hybrid DFT (HSE06) gives LiSi2P3 (Cc, No. 9) a formation energy of -0.4 eV per atom.

r²SCAN+rVV10 gives the (10-11) surface plane of Sc3SbN2 (P63/mmc, No. 194) a surface energy of 1.5 J/m².

r²SCAN+rVV10 gives the (010) surface of HfSe5 (Cmcm) a surface energy of 0.1 J/m².

DFT (r2SCAN) predicts that Pt7SnSb2 (I4/mmm) has a magnetic moment of 0.0 μB per atom.